DFT results

HSE run on ordered Ge1.5Si1.5N4 (No. 146), under uniaxial strain of +1.5% in the [0001] direction finished: theoretical lowest direct band-gap energy E_dir = 4.780 eV, E(ε) − E(0) = 3.122 meV per atom, applied uniaxial stress (σ > 0 for tension) = 6.687 GPa
GGA-PBEsol run on MgMn2SSe2 (No. 44), lattice parameters set to MgZn2SSe2 values finished: mean density of states in a window of roughly ±0.2 eV centred on E_F = 0.222 states/eV per atom, spin polarization P close to the Fermi level = -6.56 %, arithmetic mean of the Voigt and Reuss shear moduli = 9.93 GPa, VRH Young's modulus = 28.29 GPa, maximum local spin moment = 4.249 μ_B, isotropic Poisson ratio (VRH) = 0.425
HSE run on zinc monoxide (ZnO) (No. 160) finished: a-axis length = 3.248 Å, unit-cell edge length c = 31.61 Å, theoretical density = 5.616 g/cc, average nearest-neighbor distance = 1.983 Å, minimum first-shell coordination distance d_min of Zn = 1.982 Å, longest Zn–neighbour distance in the first coordination sphere = 1.991 Å [expt.: ZnO (zincite, P63mc): density = 5.606 g/cm³]
TPSSh run on CsHgSbCl6 (P312) finished: theoretical lowest direct band-gap energy E_dir = 3.402 eV